DFT results

C10H12N2 (No. 14) by HSE -> computed energy band gap 5.0 eV
Ti3CoS6 (No. 163) by r²SCAN (remark: metallic, and in good metals electrons carry most of the heat) -> Pugh's ductility index (B/G) 1.30, compressional wave velocity 6.13 km s⁻¹, vt 3.78 km s⁻¹, mean sound velocity vm 4.17 km s⁻¹, θD 481 K, lower limit of lattice thermal conductivity 1.1 W/(m K)
LaTaP2O12S (No. 9) by r²SCAN -> minimum sulfur–oxygen bond distance d_min 1.45 Å, minimum phosphorus–oxygen bond distance d_min 1.49 Å, minimum tantalum–oxygen bond distance d_min 1.91 Å, minimum lanthanum–oxygen bond distance d_min 2.30 Å
Nb2Ge (No. 62) by r²SCAN -> intraband plasma frequency 3.25 eV, rms band velocity at the Fermi level 4.43 ×10⁵ m/s, ρλ 21.6 ×10⁻¹⁶ Ω m², minimum plasma frequency 2.77 eV, maximum plasma frequency 3.56 eV, figure of merit ρλ along the optimal transport axis 18.2 ×10⁻¹⁶ Ω m²
Ba2BiAlO6 (R-3m) by r²SCAN -> avg. Bader vol. (Ba) 22.5 Å^3, avg. Bader vol. (Bi) 11.9 Å^3, avg. Bader vol. (Al) 3.3 Å^3, avg. Bader vol. (O) 13.7 Å^3
PuSr2K3O6 (No. 12) by HSE -> computed lowest direct bandgap 3.18 eV
Na3LiNp2N6 (C2/m) by r²SCAN -> cell volume per atom 14 Å³ per atom
ordered Mg0.5Zn0.5InF3 (No. 225) by r²SCAN -> main component Vzz of the EFG tensor at Mg 0.00 ×10²¹ V/m², main component Vzz of the EFG tensor at Zn 0.00 ×10²¹ V/m², main component Vzz of the EFG tensor at In 0.00 ×10²¹ V/m², main component Vzz of the EFG tensor at F 6.77 ×10²¹ V/m², ηQ(F) 0.00
W2CoLa2Ba2O12 (No. 166) by r2SCAN+U -> average net Bader charge per Ba atom 1.63 e, average net Bader charge per La atom 2.21 e, average net Bader charge per Co atom 1.44 e, average net Bader charge per W atom 3.15 e, average net Bader charge per O atom -1.29 e
PtCdNa2O4 (No. 10) by r²SCAN -> cell volume per atom 12 Å³ per atom
Ni3PdCu (C2/m) by r2SCAN + spin-orbit coupling -> magnetocrystalline anisotropy K 0.36 MJ/m³, magnetocrystalline energy 0.044 meV per magnetic atom, anisotropy field 1.9 T, hardness parameter κ 1.40, upper limit of the energy product 46 kJ/m³, spin-only saturation magnetization μ₀M_s 0.48 T
C8H12CoN2O4S (No. 26) by r2SCAN+rVV10 -> main component Vzz of the EFG tensor at N -6.61 ×10²¹ V/m², ηQ(N) 0.36, magnitude of the N quadrupole coupling constant 3.27 MHz, highest N NQR frequency 2.74 MHz, main component Vzz of the EFG tensor at Co -11.9 ×10²¹ V/m², ηQ(Co) 0.93